Calculated properties

| Formula | Space group | System | Method | Lattice constant a [Å] | Lattice constant c [Å] | Mean distance from the doped site to its 4 nearest neighbours [Å] | Change in volume per atom [%] |
|---|---|---|---|---|---|---|---|
| Ba₂ZnTe₂F₂ | P4̄m2, #115 | Ca substituting for Zn (CaZn), 1 in 4 | r2SCAN | 4.457 | 9.859 | 2.972 | 4.281 |